Formula & Case & Theory & Remark & Result \\
\hline
gas-phase protolysis Pt(MeCp)(CH3)3 + HCl → Pt(MeCp)(CH3)2Cl + CH4 & - & PW6B95-D3(BJ)//ωB97X-D3(BJ) & the same calculation in ωB97M-V missed its lab check on activation energies; a run didn't converge & H(TS) − ΣH(isolated starting reactants) at 298 K for step 1 of 2 on the singlet path 101.3 kJ/mol \\
vapor-phase conversion of Ru(CO)3 into RuH2(CO)3 via H2 oxidative addition & - & CCSD(T)//ωB97X-D3(BJ) & the same calculation in ωB97M-V missed its lab check on activation energies; its basis overbinds saddles with such heavy atoms, so the barrier is probably too low & H(TS) − ΣH(isolated starting reactants) at 298 K for step 2 of 2 on the singlet path -75.0 kJ/mol \\
gas-phase reaction CoCp(CO)2 + Si(CH3)(OSiH3)3 → Co(CH3)(CO)2 + Si(OSiH3)3(cyclo[CHCHCHCHCH]) & second reactant: a molecular model of a methyl; surface modeled: a low-k organosilicate & PBE0-D3(BJ)//ωB97X-D3(BJ) & not checked against measurements & H(TS) − ΣH(isolated starting reactants) at 298 K for step 1 of 2 on the singlet path 208.1 kJ/mol \\
exchange reaction MoOF4(g) + AlH(CH3)2(g) → MoH(O)F3(g) + Al(CH3)2F(g) & - & CCSD(T)//ωB97X-D3(BJ) (ωB97X-V for some structures) & not checked against measurements; its basis overbinds saddles with such heavy atoms, so the barrier is probably too low & H(TS) − ΣH(isolated starting reactants) at 298 K for step 2 of 2 on the singlet path -105.0 kJ/mol \\